First-principles data

compound, space group, case, method, remark, "binding energy of interstitial Br to the vacancy (positive if they attract, without zero-point energy) [eV]", "binding energy of interstitial Br to the vacancy (positive if they attract, with zero-point energy from r2SCAN) [eV]"
cubic platinum dialuminide, "Fm-3m, No. 225", "Br at a vacancy trap on the Al sublattice, Br next to 4 Pt and 6 Al", PBEsol on rescaled r²SCAN geometries, "not checked against measurements; the lowest interstitial has a host atom off its site, which may take a high barrier to reach; in the undisturbed crystal it would dissolve less, bind to vacancies much more strongly and perhaps move faster", 1.12, 1.11